Computed values

reaction Al(N(CH3)2)(iPr-amd)* → Al(iPr-amd)* + N(CH3)2* on Al/Ni-terminated NiAl(110), iPr-amd: N,N'-diisopropylacetamidinate / RPBE//rev-vdW-DF2 (remark: the saddle has no imaginary mode on a rigid slab; the saddle is mainly another motion than the bond's breaking) / transition-state energy relative to the adsorbed reactant 1.01 eV
reaction Ni(CH3CH(CH3)NC(CH3)NC(CH3)CH3)(iPr-amd)* → Ni(iPr-amd)* + CH3CH(CH3)NC(CH3)NC(CH3)CH3* on Ni-terminated δ-Ni2Si(100) (axes b < a < c), iPr-amd: N,N'-diisopropylacetamidinate / r2SCAN+rVV10//rev-vdW-DF2 (remark: the same calculation in rev-vdW-DF2 missed its lab check) / transition-state energy relative to the adsorbed reactant 0.12 eV
breakdown of CHCHCH already adsorbed on Al-terminated θ-CuAl₂(001) into co-products C₂H₂* and CH* / RPBE//rev-vdW-DF2 (remark: a much lower path may exist) / transition-state energy relative to the adsorbed reactant 1.75 eV
the reaction Hdmpd* → dmpd* + H* on Ru(0001), Hdmpd: 2,4-dimethyl-1,3-pentadiene, dmpd: 2,4-dimethylpentadienyl / optB88-vdW//rev-vdW-DF2 (remark: the same calculation in rev-vdW-DF2 missed its lab check) / transition-state energy relative to the adsorbed reactant 0.53 eV / transition-state energy relative to the gas-phase reactant -1.80 eV
reaction TaCp(CO)4* → TaCp(CO)3* + CO* on Al-terminated Al3Ta(110) precovered with 17.2 Al per nm², 1.86 nm² cell / optB88-vdW//rev-vdW-DF2 (remark: the same calculation in rev-vdW-DF2 missed its lab check on clean surfaces' barriers) / transition-state energy relative to the adsorbed reactant 0.73 eV / transition-state energy relative to the gas-phase reactant 0.05 eV / change in transition-state energy from the clean surface, with both energies relative to the gas 0.73 eV
Ta(NH₂)Cl* → Ta(HCl)(NH)* on the N-terminated ε-TaN(101̄1) surface / RPBE//rev-vdW-DF2 / transition-state energy relative to the adsorbed reactant 3.09 eV
splitting of Co(CH₂CHCH)(CO)₃* into Co(CO)₃* + CH₂CHCH* on the mixed aluminum/cobalt-terminated CoAl(110) surface / r2SCAN+rVV10//rev-vdW-DF2 (remark: the same calculation in rev-vdW-DF2 missed its lab check; the energy of spin polarization is rev-vdW-DF2's; the program warned about an electronic state; the slab's lower magnetic state isn't used) / transition-state energy relative to the adsorbed reactant 0.03 eV
decomposition of surface-bound SiClI₂ to SiI₂* and Cl* on Ru/Si-terminated CsCl-type RuSi (110) / rev-vdW-DF2 (remark: this method missed its lab check; the saddle is mainly another motion than the bond's breaking) / transition-state energy relative to the adsorbed reactant 1.09 eV